Computed values

| compound | symmetry | method | result |
|---|---|---|---|
| strontium chromium fluoride (SrCrF6) | C2/m | r2SCAN+U | formation energy -3.31 eV per atom |
| FePd3Au2 | Cmmm | r2SCAN meta-GGA | field gradient Vzz (Fe) -0.50 ×10²¹ V/m²; field gradient's asymmetry (Fe) 0.66 |
| BaSrAg2Se2F2 | P4mm | r2SCAN shifted to the HSE06 gap | refractive index at 589 nm (across c) 2.57; refractive index at 589 nm (along c) 2.41 |
| magnesium gallium telluride (MgGa2Te4) | R-3m | r2SCAN+rVV10 | mean Bader basin volume (Mg) 6.3 Å³; mean Bader basin volume (Ga) 18.6 Å³; mean Bader basin volume (Te) 42.9 Å³ |
| Yb(O2)F2 | C2/m | r2SCAN+rVV10 | energy above hull 175 meV/atom; cohesive energy 4.64 eV/atom; density 6.55 g/cm³; formation energy with spin-orbit coupling -2.712 eV/atom |
| francium mercury fluoride (FrHg3F9) | P6/mmm | r2SCAN meta-GGA | width of hyperbolic range 0.47 eV; mean interband ε2 from 800 to 2500 nm 2.3 |
| Mg6InGa5 intermetallic | Immm | r2SCAN meta-GGA | unscreened plasma energy of free electrons 9.02 eV; least unscreened plasma energy over polarisations 8.34 eV; lowest plasmon 12.85 eV; plasmonic quality −ε1/ε2 at 633 nm 0.55; sunlight absorbed by an opaque piece 17 %; daylight through a 10 nm film 17 % |
| SrTiTeO6 | P-31c | r2SCAN shifted to the HSE06 gap | refractive index at 589 nm (across c) 1.98; refractive index at 589 nm (along c) 1.86 |
| Zr2NiRhCu2In2 | P-4m2 | r2SCAN meta-GGA | states at the Fermi level per eV per atom of its element (Zr 4d) 1.13; states at the Fermi level per eV per atom of its element (Ni 3d) 0.50; states at the Fermi level per eV per atom of its element (Rh 4d) 0.60; states at the Fermi level per eV per atom of its element (Cu 3d) 0.24; states at the Fermi level per eV per atom of its element (In 5s) 0.019; states at the Fermi level per eV per atom of its element (In 5p) 0.38 |
| V2Pd9Ga intermetallic | P4/mmm | r2SCAN meta-GGA | formation energy -0.35 eV per atom |
| RbAu(SO4)2 | C2/m | r2SCAN meta-GGA | hole mass (along b) 1.7 m_e; hole mass (at 12° from the normal to the bc plane) 27 m_e |
| Tm3Al2 intermetallic | P4_2/mnm | r2SCAN meta-GGA | formation energy -0.39 eV per atom |
| potassium cerium iron sulfide (KCeFeS3) | Cmcm | r2SCAN+rVV10 | magnetic moment 0.00 μB per atom |
| titanium chromium germanide (Ti2CrGe6) | C222 | r2SCAN meta-GGA | plasma frequency 2.88 eV; rms Fermi velocity 4.05 ×10⁵ m/s; resistivity times mean free path 26.1 ×10⁻¹⁶ Ω m²; lowest plasma frequency 1.50 eV; highest plasma frequency 3.52 eV; resistivity times mean free path along best axis 17.2 ×10⁻¹⁶ Ω m² |
| C15H13NO | Cc | r2SCAN+rVV10 | field gradient Vzz (O) -14.6 ×10²¹ V/m²; field gradient's asymmetry (O) 0.32; quadrupole coupling size (O) 9.06 MHz; highest NQR line (O) 2.66 MHz; field gradient Vzz (N) -7.24 ×10²¹ V/m²; field gradient's asymmetry (N) 0.29 |
| strontium nickel platinum silicide (Sr2NiPt4Si3) | P-4m2 | r2SCAN meta-GGA | mean Bader basin volume (Sr) 16.6 Å³; mean Bader basin volume (Ni) 13.1 Å³; mean Bader basin volume (Pt) 24.0 Å³; mean Bader basin volume (Si) 13.1 Å³ |
| barium iron nickel nitride (Ba2FeNi2N2) | Cmce | r2SCAN meta-GGA | magnetic moment 0.00 μB per atom |
| C16H24CoKO10 | R3 | r2SCAN+rVV10 | mean Bader charge (K) 0.89 e; mean Bader charge (Co) 0.58 e; mean Bader charge (H) 0.03 e; mean Bader charge (C) 0.59 e; mean Bader charge (O) -1.18 e |
| manganese nickel rhodium nitride (MnNi2RhN) | P4/mmm | r2SCAN meta-GGA | mean Bader charge (Mn) 1.08 e; mean Bader charge (Ni) 0.43 e; mean Bader charge (Rh) -0.58 e; mean Bader charge (N) -1.35 e |
| vanadium manganese iron silicide (VMnFe4Si2) | R-3m | r2SCAN meta-GGA | elastic constant (C11) 453 GPa; elastic constant (C12) 154 GPa; elastic constant (C13) 130 GPa; elastic constant (C33) 458 GPa; elastic constant (C44) 127 GPa; elastic constant (C14) -33.3 GPa |
| Sc2Rh5B2P | P4/mbm | r2SCAN meta-GGA | reflectance (450 nm) 48 %; reflectance (550 nm) 49 %; reflectance (633 nm) 48 %; reflectance (650 nm) 48 % |
| Pd5Cu2Ag intermetallic | I4/mmm | r2SCAN meta-GGA | reflectance (450 nm) 61 %; reflectance (550 nm) 64 %; reflectance (633 nm) 67 %; reflectance (650 nm) 67 % |
| ScMn4Ga8 intermetallic | I4/mmm | r2SCAN meta-GGA | electrons per atom (filled shells, Ga 4p) 2.3; band centre from the Fermi level (filled shells, Ga 4p) -3.90 eV |
| ZnGaSnSb3 | Imm2 | r2SCAN+rVV10 | quadrupole coupling size (Ga) 20.1 MHz; highest NQR line (Ga) 10.4 MHz; field gradient Vzz (Sn) 4.67 ×10²¹ V/m²; field gradient's asymmetry (Sn) 0.54 |